C6H4BCl3N2Te (space group C2/m) was studied in r2SCAN+D3(BJ), where its calculated min. direct gap equals 1.390 eV.

Within PET-OMat-S (machine-learned potential), BaSr2Ag4 (space group Immm) is found to have a bulk modulus K of 29 GPa.

Within MACE-MPA-0 (machine-learned potential), TaK3SeTe3 (space group R3m) (+1% strain along [0001], no Poisson relaxation) is found to have an E_strain of 0.339 meV atom⁻¹ and a stress along the uniaxial loading direction (positive for tension) of 0.270 GPa.

Within DFT (r2SCAN), Bi3AuO6 (space group P2/m) is found to have an E_f of -1.1 eV per atom.

Within hybrid DFT (HSE06), YF3 (space group P63/mmc) is found to have a calculated min. direct gap of 9.970 eV.

Within DFT (r2SCAN), Ti4InGeN2 (space group P-6m2) is found to have an average DOS within approximately ±0.2 eV of the Fermi level of 0.526 states/eV per atom.

Pd6ZnHf (space group P4/mmm) was studied in DFT-PBEsol (remark: doubtful: the average over energy may be far from the value at the Fermi level itself, and can even change the other way), where its average DOS within approximately ±0.4 eV of the Fermi level equals 0.648 states/eV per atom.

Gd2CN2O2 (space group P-3m1) (ε_biax = -0.75% in the (0001) plane) was studied in MS1 (remark: doubtful), where its me* equals 4.97 m₀.